Simulation summary

Q: What does LAK ΔSCF on r2SCAN geometries give for an In atom (with a share of the trapped electrons; neighbours O at 2.13, 2.15, 2.18 and 2.20 Å; nearest metal In at 2.77 Å; 2.04 Å from the defect) at an O vacancy with one H 2.6 Å away (charge -1; as H on metal; the missing O was bonded to 3 In; the metals nearest to the vacant site are In at 1.5 Å, In at 2.0 Å, In at 2.3 Å, Ga at 3.1 Å and Zn at 3.2 Å) in a-In–Ga–Zn–O with cation ratio In:Ga:Zn = 2:3:1 (remark: not checked against measurements; a learned potential made the glass; metals trap two of the electrons, and in HSE06 such forms are almost never as stable as charge +1; without the cell's charged background, about 0.2 eV higher per unit of positive charge)?
A: The ΔE_B(In 3d) with respect to the pristine-film In average is -0.52 eV.

Q: What does HSE06 ΔSCF on r2SCAN geometries give for an In atom (with a share of the trapped electrons; neighbours O at 2.20, 2.27, 2.37 and 2.40 Å; nearest metal Ga at 3.19 Å; 1.95 Å from the defect) at an O vacancy (charge 0; the missing O was bonded to 2 In and 2 Ga; nearest metals In at 2.0 Å, Ga at 2.0 Å, Ga at 2.4 Å, In at 2.9 Å and In at 3.4 Å) in non-crystalline In-Ga oxide of metal composition In:Ga = 1:1 (remark: not checked against measurements; a learned potential made the glass)?
A: The ΔE_B(In 3d) with respect to the pristine-film In average is -0.62 eV.

Q: What does HSE06 ΔSCF on r2SCAN geometries give for an In atom (with a share of the trapped electrons; neighbours O at 2.10, 2.24, 2.25 and 2.33 Å; nearest metal Zn at 2.58 Å; 2.61 Å from the defect) at interstitial H (charge -1; as a hydroxyl; nearest metals In at 2.5 Å, In at 2.6 Å, In at 2.6 Å, Ga at 2.7 Å and Zn at 3.0 Å) in amorphous In-Ga-Zn oxide (In:Ga:Zn = 5:1:3) (remark: not checked against measurements; a learned potential made the glass; it may ionize in a larger cell; metals trap two of the electrons, and in HSE06 such forms are almost never as stable as charge +1; without the cell's charged background, about 0.2 eV higher per unit of positive charge)?
A: The ΔE_B(In 3d) with respect to the pristine-film In average is -0.41 eV.

Task: estimate the HSE06 ΔSCF on r2SCAN geometries result for an In atom (with a share of the trapped electrons; neighbours O at 2.05, 2.19 and 2.34 Å; nearest metal In at 2.97 Å; 2.4 Å from the defect) at interstitial H (charge -1; as a hydroxyl; nearest metals Zn at 2.2 Å, In at 2.4 Å, In at 2.5 Å, In at 2.7 Å and In at 3.1 Å) in amorphous In-Zn oxide (In:Zn = 5:1) (remark: not checked against measurements; a learned potential made the glass; the structure isn't a minimum in HSE06; it may ionize in a larger cell; metals trap two of the electrons, and in HSE06 such forms are almost never as stable as charge +1; includes a lasting rearrangement of the glass; without the cell's charged background, about 0.2 eV higher per unit of positive charge).
Answer: ΔE_B(In 3d) with respect to the pristine-film In average -0.30 eV

Q: What does r2SCAN ΔSCF give for an In atom (neighbours O at 2.12, 2.14, 2.15, 2.20, 2.21 and 2.22 Å; nearest metal Ga at 3.15 Å; 2.69 Å from the defect) at interstitial H (charge +1; as a hydroxyl; nearest metals In at 2.5 Å, In at 2.7 Å, Ga at 2.7 Å, In at 2.7 Å and In at 2.9 Å) in amorphous In-Ga oxide (In:Ga = 2:1) (remark: not checked against measurements; a learned potential made the glass; without the cell's charged background, about 0.2 eV higher per unit of positive charge)?
A: The ΔE_B(In 3d) with respect to the pristine-film In average is 0.28 eV.

Q: What does HSE06 ΔSCF on r2SCAN geometries give for an In atom (neighbours O at 2.02, 2.27, 2.27 and 2.30 Å; H at 1.77 Å; nearest metal In at 3.01 Å; 1.77 Å from the defect) at an O vacancy holding one H (charge -1; as H on metal; the missing O was bonded to 3 In and 1 Zn; nearest metals In at 1.8 Å, In at 2.3 Å, Zn at 2.7 Å, In at 3.7 Å and In at 3.8 Å) in non-crystalline In-Zn oxide of metal composition In:Zn = 2:1 (remark: not checked against measurements; a learned potential made the glass; it may ionize in a larger cell; metals trap two of the electrons, and in HSE06 such forms are almost never as stable as charge +1; without the cell's charged background, about 0.2 eV higher per unit of positive charge)?
A: The ΔE_B(In 3d) with respect to the pristine-film In average is 0.32 eV.

Task: estimate the HSE06 ΔSCF on r2SCAN geometries result for an In atom (neighbours O at 2.10, 2.11, 2.14 and 2.20 Å; H at 1.83 Å; nearest metal In at 3.18 Å; 1.83 Å from the defect) at an O vacancy holding one H (charge +1; as H on metal; the missing O was bonded to 3 In and 1 Zn; nearest metals In at 2.1 Å, In at 2.2 Å, Zn at 2.2 Å, In at 2.4 Å and Ga at 2.9 Å) in amorphous In-Ga-Zn oxide (In:Ga:Zn = 3:1:1) (remark: not checked against measurements; a learned potential made the glass; without the cell's charged background, about 0.2 eV higher per unit of positive charge).
Answer: ΔE_B(In 3d) with respect to the pristine-film In average 0.16 eV

Q: What does LAK ΔSCF on r2SCAN geometries give for the nearest metal to an H on metal at an O vacancy holding two H (charge 0) in a-In–Ga–Zn–O with cation ratio In:Ga:Zn = 2:1:3 (remark: not checked against measurements; a learned potential made the glass)?
A: The average In 3d binding energy shift for 7 sites occupied by In, with respect to the In average in the defect-free film is 0.00 eV, the minimum In 3d core-level binding-energy shift over 7 In sites (relative to the In mean in the defect-free film) is -0.36 eV, the ΔBE(In 3d) relative to the In mean in the defect-free film (max of 7 In sites) is 0.30 eV, the In 3d XPS BE shift variability between sites where the probed atom is In (1 SD, n = 7) is 0.20 eV, the average In 3d binding energy of the 3 sites bonded to 4 O and 1 H minus the average for In in the defect-free film is 0.10 eV and the average In 3d binding energy of the 4 sites bonded to 5 O and 1 H minus the average for In in the defect-free film is -0.07 eV.